Calculated properties

We ran PET-OMat-S (machine-learned potential) on TaRhNi4 [F-43m] (+1% biaxial strain in the (111) plane) and found that its energy relative to the unstrained cell is 3.106 meV/atom and its mean in-plane stress, positive in tension is 3.996 GPa. When Zr2Mo3WO16 [P1] (-0.5% biaxial strain in the (001) plane) is calculated with DFT (PBEsol), the energy relative to the unstrained cell is 0.538 meV/atom and the mean in-plane stress, positive in tension is -1.025 GPa. When MoPSb [Cmc2_1] (-1.6% biaxial strain in the (100) plane) is calculated with MACE-MPA-0 (machine-learned potential), the energy relative to the unstrained cell is 6.809 meV/atom and the mean in-plane stress, positive in tension is -4.040 GPa. When wurtzite InP [P6_3mc] (+1.5% shear strain between [0001] and [1-100]) is calculated with Vashishta (force field), the energy relative to the unstrained cell is 0.540 meV/atom and the shear stress is 0.427 GPa.